Computed values

Calculations on NbCo2 in P-3m1 with PBE yield a magnetization M of 0.9 μB/atom.